{"formula": "potassium sodium mercury bromide (KNaHg2Br6)", "sg": "R-3", "xc": "r2SCAN with spin–orbit coupling", "valence spin splitting [meV]": 0.00, "valence spin splitting coefficient α [eV Å]": 0.00, "conduction spin splitting [meV]": 0.00, "conduction spin splitting coefficient α [eV Å]": 0.00}
{"formula": "SrRh", "sg": "Cmcm", "xc": "r2SCAN", "electrons per atom (filled shells, Rh 4d)": 8.6, "band centre from the Fermi level (filled shells, Rh 4d) [eV]": -2.15}
{"formula": "La4Sb2Te", "sg": "I-42d", "xc": "r2SCAN+rVV10", "interband ε2 (0.5 eV)": 54, "interband ε2 (0.75 eV)": 51, "interband ε2 (1 eV)": 28, "interband ε2 (1.25 eV)": 17, "interband ε2 (1.5 eV)": 11, "interband ε2 (2 eV)": 4.3}
{"formula": "magnesium nickel hydride (MgNi2H3)", "sg": "Cmce", "xc": "r2SCAN", "permittivity at 633 nm (ε1)": 4.5, "permittivity at 633 nm (ε2)": 5.7}
{"formula": "rubidium strontium palladium fluoride (RbSrPdF6)", "sg": "Imma", "xc": "r2SCAN", "energy above hull [meV/atom]": 46, "cohesive energy [eV/atom]": 4.10, "density [g/cm³]": 4.16}
{"formula": "LiAtO3", "sg": "P63", "xc": "r2SCAN", "electron density of states mass [m_e]": 0.93, "effective density of conduction states at 300 K [per cm³]": 2.2e+19, "distance to the next conduction band [eV]": 0.71, "hole mass [m_e]": 3.7, "hole density of states mass [m_e]": 5.8, "effective density of valence states at 300 K [per cm³]": 3.5e+20}
{"formula": "PtSeO3", "sg": "P21/m", "xc": "r2SCAN with spin–orbit coupling", "valence spin splitting [meV]": 0.00, "valence spin splitting coefficient α [eV Å]": 0.00, "conduction spin splitting [meV]": 0.00, "conduction spin splitting coefficient α [eV Å]": 0.00}
{"formula": "Nb-V-Rh compound Nb3V3Rh2", "sg": "Pmm2", "xc": "r2SCAN", "electrons per atom (filled shells, Nb 4d)": 4.3, "band centre from the Fermi level (filled shells, Nb 4d) [eV]": -2.46, "electrons per atom (filled shells, V 3d)": 3.8, "band centre from the Fermi level (filled shells, V 3d) [eV]": -1.67, "electrons per atom (filled shells, Rh 4d)": 8.1, "band centre from the Fermi level (filled shells, Rh 4d) [eV]": -3.48}